the aqueous cleavage of the Si-Ge bond of SiF3-Ge(SiH3)3 (a cluster model of SiGe) by OH⁻, 3 further explicit waters, etchant at 1 mol/L, associative path by PBE0-D3(BJ)/SMD//B3LYP-D4 (remark: this method missed its lab check; the change with temperature is unreliable; rough, as its top isn't a saddle; ωB97M-V's barriers for Ge and SiGe are far above those from measured etch rates) → per-bond log10 TST rate (rate in s⁻¹) for 1 M etchant at T = 80 °C 5.7
InGaZnO4 (amorphous, low density, 5.53 g/cm³), metal with a share of the trapped electrons at an O vacancy holding one H (charge -1; with two electrons trapped on metals) by r²SCAN ΔSCF (remark: not checked against measurements; a learned potential made the glass; some sites may ionize in a larger cell; some sites aren't minima in HSE06; some sites include a lasting rearrangement of the glass; most sites are probably less stable than at charge +1) → intersite spread in the chemical shift of the In 3d photoelectron binding energy (1σ, restricted to the 32 sites where that atom is In) 0.28 eV, intersite spread in the chemical shift of the Zn 2p photoelectron binding energy (1σ, restricted to the 12 sites where that atom is Zn) 0.39 eV
initially bare Rh(111), after adsorbing 5.4 Cl per nm², reaction 1/2 Cl2(g) → Cl(surface), 0.75 nm² cell by r²SCAN+rVV10 (remark: this method missed its lab check; r2SCAN+rVV10's magnetism here may be an artefact) → mean energy of reaction for building up this coverage from zero -2.39 eV, coverage-averaged reaction energy, 4.0 nm⁻² → this coverage -2.26 eV
porous organosilica glass (SiCOH) with Me/Si = 2/3 (simulation cell: Si27C18O45H54), reaction Si-CH3 + CH3OH → Si-OCH3 + CH4 of one molecule with one Si-CH3 bond, attack at the Si of one SiO3C1 unit, 1.84 Å bond picked for low saddle-point energy, leaving C attached to 3 H and 1 Si at 110°, 111° and 111° to this bond by r²SCAN+rVV10 (remark: this method missed its lab check on reaction energies; the glass is a bond-switching model) → reaction free energy ΔG (T = 25 °C, p = 1 bar for each gas, byproduct desorbed into the gas) -1.20 eV, reaction free energy ΔG (T = 400 °C, p = 1 bar for each gas, byproduct desorbed into the gas) -1.12 eV, reaction free energy ΔG (T = 900 °C, p = 1 bar for each gas, byproduct desorbed into the gas) -1.00 eV
a Si vacancy near the interface of SiO2 on Si(001) (model 2), 2.7 Å into the Si from interface 1 by r²SCAN (remark: one site in one model; one charge is only metastable; includes a wider rearrangement of the stack; its rebonding leaves an atom further out short of a bond; the same calculation in HSE06 missed its lab check) → (+2/+1) charge transition level above the Si VBM -0.51 eV
2H-WSe2 (P63/mmc) with a substitutional Br_Se density of 6.7×10²⁰ cm⁻³ (2.08% of the Se sublattice), non-SOC calculation, bulk layered phase, ordered array of charge-neutral dopants, undoped lattice constants from r2SCAN+rVV10 by r²SCAN on r²SCAN+rVV10 geometries (remark: not checked against measurements) → energy of the conduction valley at 0.25 of the way from K to H relative to the band edge in the undoped host 0.255 eV, variation with doping of E_c − E_CBM for the valley at 0.25 of the way from K to H 0.072 eV, E_v − E_v,K (undoped host) 0.225 eV, doping-induced change in the depth of the K valence valley below the VBM -0.007 eV
Si(100)-(2×1), with one OH and one H on each dimer, and every OH on the same side of the row, C atom (in a molecule with no bond to the surface; bonded to H, C and N; one of 2 alike) of intact adsorbed 1,3-dimethylimidazol-2-ylidene, coverage 0.85 per nm² by r²SCAN ΔSCF on r²SCAN+rVV10 geometries (remark: the surface is metastable, as it has a lower form; at best metastable, as a reacted form is lower) → BE(C 1s) relative to E_vac of the surface prior to adsorption (single-line experimental calibration) 291.22 eV
strontium fluoride (SrF2) (Fm-3m, No. 225), fluorite phase, (111)[11-2] shear deformation with the remaining strain components free to relax by r²SCAN → lowest Christoffel eigenvalue ρv² over all propagation directions at 21% shear strain 14.9 GPa